Calculated properties

According to DFT-r2SCAN, ordered In0.25Al0.5Ga0.25P0.75As0.25 (Pm) has a computed smallest direct gap of 1.764 eV. According to HSE06+D3(BJ), SiS2 (I4/mcm) has an onset of the high-absorption region (α ≥ 10/μm) of 5.296 eV, a reflectance R at λ = 589 nm of 12.29 %, a n at 589 nm of 2.080, an optical constant k at λ = 589 nm of 0.000, a n at 193 nm of 3.176 and an optical constant k at λ = 193 nm of 0.705. According to DFT (LDA), Cs4SrCaMg2Bi4 (Ama2) (remark: doubtful: it includes the strain energy of another functional's geometry) has an E − E(I-42m ordering) of 12.34 meV per atom. At the DFT-PBEsol level, SrAu2GeS2Se2 (P2_12_12) shows a CBM effective mass of 0.55 m₀. According to DFT-r2SCAN, Zr2MnSi2 (C2/m) has a B0 of 162 GPa. According to HSE06+D3(BJ), C22H12Se4 (P-1) has a formation energy from the elements of 0.11 eV/atom. According to DFT-r2SCAN, Pt3Ge (I4/mcm) (at a pressure of 9 GPa) has a V/N of 14.8 Å³ per atom. At the r2SCAN-L level, ZrMn2Cd3 (P4/mmm) shows a magnetic moment per atom of 0.00 μB per atom. According to DFT-HSE06, Ir2As3N (P21) (on the lattice of Ir2P3N) has a computed E_gap of 0.88 eV. At the DFT-PBEsol level, SrCdCr2O8 (I-4m2) shows a computed smallest direct gap of 2.279 eV. According to DFT-PBEsol, Rb3RhO4 (I4/mmm) (-1% uniaxial deformation along [100]) has a DOS within ~0.2 eV of EF of 0.542 states/eV per atom, a spin polarization near EF of 98.91 %, a largest on-site spin moment of 0.902 μB, a strain energy Es of 0.447 meV per atom and a longitudinal stress in uniaxial tension (+) or compression (−) of -0.688 GPa. At the DFT-r2SCAN level, PbScAuSe3 (P21/m) shows a CBM effective mass of 0.28 m₀. At the DFT (LDA) level, dry ice (CO2) (remark: doubtful) shows a reciprocal of the direction-averaged inverse hole effective mass of 5.193 m₀. According to DFT-r2SCAN, Y2CrPt3Si4 (P-4m2) has a single-crystal elastic constant C13 of 125.1 GPa, a single-crystal elastic constant C33 of 220.3 GPa, a single-crystal elastic constant C44 of 76.21 GPa, a largest on-site spin moment of 2.856 μB, a VRH Poisson's ratio of 0.315 and a longitudinal sound velocity vl (polycrystalline) of 5.137 km/s. According to LDA+U, FeGaO3 (P6_3/mmc) (moments aligned in the same direction) has a V/N of 10.1 Å³ per atom. According to DFT-PBEsol, Pt5InGe (P4/mmm) has a lowest optical phonon frequency at Γ (imaginary shown as negative) of 68.82 cm^-1. At the DFT-r2SCAN level, ordered Ga2.5Al0.5NAs2 (Cm) (+1.5% uniaxial deformation along [001]) shows a V/N of 18.5 Å³ per atom. According to r2SCAN+D3(BJ), C2H6N10S2 (P-1) (at a pressure of 3 GPa) has a d_max from N to its first coordination shell of 1.356 angstrom and a relative change in volume ΔV/V0 of -10.22 %. At the SevenNet-0+D3(BJ) (machine-learned potential) level, C42F28 (P-1) (remark: doubtful: it relaxed to a cell whose proportions differ from the given one's by over 8%) shows a V/N of 12.3 Å³ per atom. According to DFT-r2SCAN, TiRh (P4/mmm) has a DOS within ~0.2 eV of EF of 1.173 states/eV per atom and an average vF of 3.571 10⁵ m/s. At the DFT-r2SCAN level, Sr2Ta2O7 (Cmc21) (+2% biaxial strain in the (001) plane) shows a d_max from Sr to its first coordination shell of 2.927 angstrom and a strain perpendicular to the (001) plane of -1.314 %. At the DFT-r2SCAN level, LiIn5S4Se4 (P-42m) (-1% uniaxial strain along [110]) shows a strain energy Es of 0.573 meV per atom and a longitudinal stress in uniaxial tension (+) or compression (−) of -0.636 GPa. According to mTASK, RbSbF4 (C2) has a CBM effective mass of 1.59 m₀. According to PET-OMat-S (machine-learned potential), LaNiNb2O7Cl (P4/mmm) (remark: without LO-TO splitting) has a top zone-centre optical mode of 969 cm^-1. At the DFT (LDA) level, Ca4AsSe2Cl (I4/mmm) (remark: doubtful) shows a reciprocal of the direction-averaged inverse hole effective mass of 0.460 m₀. According to DFT-r2SCAN, Sc4BSb2 (I4/mmm) (-3% biaxial strain in (100), no Poisson relaxation) has a DOS within ~0.2 eV of EF of 0.613 states/eV per atom and a mean in-plane stress (negative in compression) of -7.344 GPa. According to DFT-PBEsol, PdAg2Se (Cmcm) (using the PdAg2S cell parameters) has a DOS within ~0.2 eV of EF of 0.173 states/eV per atom. According to PET-OMat-S (machine-learned potential), CaZr2Mo (P4/mmm) has a V/N of 25.1 Å³ per atom. At the DFT-HSE06 level, Ge2H12B2N2 (P2_1/c) (at a pressure of 1 GPa) shows a computed E_gap of 4.72 eV. At the DFT-HSE06 level, SrYFe2O5 (P4/mmm) shows a magnetic moment per atom of 1.00 μB per atom. According to optPBE-vdW, MgSc2GeO6 (P-6m2) has a V/N of 11.5 Å³ per atom. At the mBEEF level, HfZr2NbO8 (I4/mmm) shows a DOS within ~0.4 eV of EF of 0.401 states/eV per atom.